[r²SCAN ΔSCF on r²SCAN+rVV10 geometries] clean Ir(111), N atom (in H3N2; bonded to 2 H and N, and to Ir of the surface) of the adsorbed product of the step N2H4 → NHNH2* + H* (N2H4 dissociates at a bond to H), surface coverage 0.98 nm⁻² (remark: not checked against measurements; the product may have lower forms): core-level N 1s binding-energy shift (relative to N bonded to 2 H and N in gaseous N2H4, after adding the adsorbate-free surface's work function) = 0.36 eV, initial-state part of the N 1s shift (relative to N bonded to 2 H and N in gaseous N2H4, after adding the adsorbate-free surface's work function) = 4.10 eV, final-state (screening) part of the N 1s shift (relative to N bonded to 2 H and N in gaseous N2H4, after adding the adsorbate-free surface's work function) = -3.74 eV
[r²SCAN+rVV10] SiMe4 adsorbed on fluorinated α-Al2O3(0001), with 15.3 bridging F per nm², molecular adsorption, coverage 0.73 nm⁻²: shortest nonbonded distance from adsorbate H to surface F = 2.55 Å
[ωB97M-V//r²SCAN+rVV10 with a CCSD(T) cluster correction] low-cristobalite SiO2(101) with 4.9 single silanol groups per square nanometre, reaction O-H* + P(NMe2)3 → O-P(NMe2)2* + HNMe2 (first ligand exchange), A = 1.63 nm² per surface cell (remark: not checked against measurements): adsorption energy before reaction (negative if bound) = -0.93 eV, reaction energy (from the separated reactants to the separated products) = -0.85 eV, reaction energy (from the separated reactants to the adsorbed products, before desorption) = -1.04 eV, desorption energy of the gaseous product = 0.19 eV
[scalar-relativistic CCSD(T)] Li + Br system (two neutral atoms in free space), lowest-energy state found, classical scattering from the repulsive branch, as a function of c.m. collision energy (remark: not checked against measurements; less sure, as one determinant describes the pair poorly): momentum-transfer cross section (at 3000 eV) = 0.138 Å²
[PBEsol ΔSCF on r²SCAN+rVV10 geometries] amorphous InGaZnO4 with 6.9 OH groups/nm², surface O atom (bonded to H and Ga, and to Ga of the adsorbate; 0.3 Å below the adsorbate-free surface's top heavy atom) beside the adsorbed product of the step O-H* + O-GaMe2* → (O)2GaMe* + CH4 (earlier: GaMe3 binds at O-H and loses Me as CH4), surface coverage 0.86 nm⁻² (remark: its lab check passed, but had no case like this; one small patch, and a learned potential made the glass; the surface is metastable, as it has a lower form; the product may have lower forms): core-level O 1s binding energy (from the vacuum level of the adsorbate-free surface, calibrated to one measured line) = 537.62 eV, core-level O 1s binding-energy shift (relative to the substrate's own line) = 2.98 eV
[harmonic transition-state theory on optB88-vdW//rev-vdW-DF2] HF* + * → F* + H* on Si-terminated TaSi2(10-12), with * a surface site (remark: the same calculation in rev-vdW-DF2 missed its lab check on barriers): log10 of the forward rate constant in s⁻¹ (200 °C) = 10.9, log10 of the forward rate constant in s⁻¹ (300 °C) = 10.9, log10 of the forward rate constant in s⁻¹ (400 °C) = 11.0, log10 of the backward rate constant in s⁻¹ (300 °C, per site at unit coverages) = 0.1, log10 of the reaction probability per collision from the gas (300 °C) = -0.9
[ωB97M-V//ωB97X-D3(BJ)] dissociative electron capture by gaseous RhCl2Br to give RhClBr⁻ and atomic chlorine (remark: not checked against measurements; a ground state's spin is unsure): thermochemical threshold energy at 0 K = -1.44 eV
[rev-vdW-DF2] the reaction SiH4* → SiH3* + H* on Mo(110) precovered with 8.0 O per nm², 1.12 nm² cell (remark: this method missed its lab check on clean surfaces' barriers; the layer rearranges into a higher form than its reference, and a lower one may exist; the clean surface's value is doubtful; the top lies below the separated reactants or products): energy of the transition state less that on the clean surface, both relative to the gas = 0.50 eV
[rev-vdW-DF2//r²SCAN+rVV10] NH2 adsorbed on Si0.5Ge0.5(100)-(2×1), with one Cl on each dimer atom, coverage 0.82 per nm², intact (remark: not checked against measurements; distant slab atoms move, so it may depend on the cell's size; one random arrangement of the alloy; at best metastable, as a reacted form is lower in r2SCAN+rVV10; a bond of the surface opens): adsorption energy (negative if bound) = -2.22 eV
[ωB97X-D3(BJ)] gaseous GeS2, name: germanium disulfide: zero-point energy = 0.092 eV
[ωB97M-V//ωB97X-D3(BJ)] gaseous Hacac, name: acetylacetone (enol): change in the cation's energy on relaxing from the neutral's geometry = -0.29 eV
[rev-vdW-DF2] elementary step CCH2CH2CCCH2CHC* + O* → CCH2CH2CCCHCHC* + OH* on Ru(0001) (remark: this method missed its lab check): activation barrier from the separately adsorbed reactants = 1.58 eV
[r²SCAN+rVV10] t-phase (P42/nmc) HfO2 with an uncompensated O-vacancy concentration of 3.12% of O sites, Hf32O62 periodic cell, no epitaxial constraint, relaxed lattice: volume per cation site = 32.81 Å³
[r²SCAN+rVV10] GaN(10-10)-supported Ni_5 cluster (bare support), lowest-lying isomer found, unreacted with the support (remark: this method missed its lab check): binding energy per atom against isolated adatoms (positive if bound) = 0.92 eV, energy to detach one atom as an isolated adatom = 1.29 eV, energy per atom relative to the bulk metal = 1.14 eV, binding energy per atom against free atoms (positive if bound) = 3.70 eV, energy to split into adsorbed clusters of 3 and 2 atoms = 1.04 eV
[hybrid DFT (HSE06)] orthorhombic Pca2_1 HfO2 with Y and Gd on 6.25% and 6.25% of the cation sites and compensating V_O on 3.12% of the O sites, zero stress, one Hf28Y2Gd2O62 special quasirandom structure (SQS) (remark: not checked against measurements): Hill bulk modulus = 203 GPa, Hill shear modulus = 94 GPa
[r²SCAN with semicore states] amorphous In-Ga-Zn oxide (In:Ga:Zn = 4:2:3), O atom (bonded to 2 In and 2 Zn at 1.89 to 2.16 Å), defect-free, quenched sample 4 (remark: such values missed their lab check; a learned potential made the glass): quadrupole coupling C_Q of ¹⁷O = -2.33 MHz